Simulation summary

Formula	Space group	Case	Method	Remark	Result
α-Al2O3	R-3c	N on O's site next to Si on Al's site	DFT-HSE06	-	transition level above valence band (+3/+2) 0.61 eV; transition level below conduction band (+3/+2) 7.49 eV; transition level above valence band (+2/+1) 0.81 eV; transition level below conduction band (+2/+1) 7.29 eV; transition level above valence band (+1/0) 2.24 eV; transition level below conduction band (+1/0) 5.86 eV
AlAs (aluminum arsenide)	-	oxygen-on-arsenic substitution	r2SCAN with HSE06 band edges	-	emission width at 300 K (electron capture at charge +1) 0.43 eV
Li(NH3)BH4	Pnma	C on N's site, in equilibrium with the phases into which the crystal would decompose	r2SCAN+rVV10 with HSE06 band edges	-	formation energy with Fermi level at valence band top (charge +1) -1.40 eV; formation energy with Fermi level at valence band top (charge 0) 2.31 eV; formation energy with Fermi level at valence band top (charge -1) 7.49 eV
Mg3V2O8	R-3m	F on O's site, site 18h at 0.15 0.85 0.58, in the growth that favours it most	r2SCAN with HSE06 band edges	-	formation energy with Fermi level at valence band top (charge +1) -2.00 eV; formation energy with Fermi level at valence band top (charge 0) 1.06 eV
intermetallic ScNbCo2Bi2	Pmn21	(1 0 0) surface plane, ScNbCo2Bi2 termination above ScNbCo2Bi2	DFT-r2SCAN	-	empty surface states below conduction bottom 0.62 eV; tensile surface stress averaged over directions 1.5 N/m
monoclinic HfO2	-	silicon-on-hafnium substitution neighboring an indium-on-hafnium substitution	DFT-HSE06	some electrons of In_Hf–Si_Hf(-2) may be the host's own; some electrons of In_Hf–Si_Hf(-3) may be the host's own	transition level above valence band (-2/-3) 5.29 eV; transition level below conduction band (-2/-3) 0.40 eV
HfTe4 (hafnium telluride)	P4/mcc	(1 0 1) surface plane, Te termination above Te and Hf	r2SCAN+rVV10	-	work function 4.90 eV
Ba5Mo2O10 (barium molybdenum oxide)	Cc	(0 1 0) surface plane, a half-occupied layer of Ba4O2 termination above O	r2SCAN+U	-	outer atoms move out from slab middle (Ba) -0.26 Å; outer atoms move out from slab middle (O) 0.20 Å